First-principles data

Q: What does evGW@r2SCAN give for monoclinic MgCd2ZnSe4 in Pm, monoclinic (at a pressure of 2 GPa)?
A: The calculated band gap is 2.66 eV.